Computed values

compound	system	method	remark	¹⁷O QCC (C_Q) [MHz]
amorphous InGaZnO4	O atom (bonded to 2 In and 1 Ga; 3.09 Å from the defect) at an O vacancy holding one H (charge +1; as H on metal; the missing O was bonded to 3 In and 1 Zn; nearest metals Zn at 1.8 Å, In at 2.2 Å, In at 2.3 Å, In at 2.5 Å and Zn at 3.0 Å)	LAK on r²SCAN geometries	such values missed their lab check; a learned potential made the glass	4.20
amorphous In-Ga-Zn oxide (In:Ga:Zn = 1:3:2)	O atom (bonded to 2 In, 1 Ga and 1 Zn; 3.94 Å from the defect) at interstitial H (charge +1; as a hydroxyl; nearest metals Zn at 2.4 Å, In at 2.5 Å, In at 2.8 Å, Ga at 2.9 Å and Zn at 2.9 Å)	HSE06 on r²SCAN geometries	such values missed their lab check; a learned potential made the glass	-3.44